Computed values

[r2SCAN+U] Ra2MnGe2O7 (P-42_1m): net moment = 0.00 μB/atom
[DFT-r2SCAN] Rh4Ge3P (Pm): colour CIELAB (L*) = 76, colour CIELAB (a*) = -1, colour CIELAB (b*) = 1, colour CIELAB (C*) = 2
[DFT-r2SCAN] calcium carbonate (CaCO3) (P321): distance to the next valence band = 0.02 eV
[DFT-r2SCAN] La4Ir2Pd (C2/m): elastic constant (C46) = -0.5 GPa
[DFT-r2SCAN] Mg3Ag13 (P4mm): nearest neighbours (Ag–Ag) = 2.89 Å, nearest neighbours (Mg–Ag) = 2.89 Å
[DFT-r2SCAN] CuAg4Au4 (I4/mmm): electrons per atom (filled shells, Cu 3d) = 9.8, band centre from the Fermi level (filled shells, Cu 3d) = -2.32 eV, electrons per atom (filled shells, Ag 4d) = 9.9, band centre from the Fermi level (filled shells, Ag 4d) = -4.73 eV, electrons per atom (filled shells, Au 5d) = 9.8, band centre from the Fermi level (filled shells, Au 5d) = -4.42 eV
[DFT-r2SCAN] Ti5Ga2Sn2 (P2_1/c): magnetisation = 0.13 T, spin polarisation at Fermi level = -3 %
[DFT-r2SCAN] K2ThMo3O12 (C2/c): field gradient Vzz (K) = 2.41 ×10²¹ V/m², field gradient's asymmetry (K) = 0.74, quadrupole coupling size (K) = 3.51 MHz, highest NQR line (K) = 1.91 MHz, field gradient Vzz (Th) = -11.6 ×10²¹ V/m², field gradient's asymmetry (Th) = 0.30
[DFT-r2SCAN] Sr5(BO3)3F (Pnma): bulk modulus = 72 GPa
[DFT-r2SCAN] PdPt7 (Fm-3m): bulk modulus = 254 GPa
[DFT-r2SCAN] ScNi5Al4 (P4/mmm): bulk modulus = 160 GPa
[DFT-r2SCAN] La2Pt4Al3 (Cmce): reflectance (450 nm) = 46 %, reflectance (550 nm) = 49 %, reflectance (633 nm) = 54 %, reflectance (650 nm) = 54 %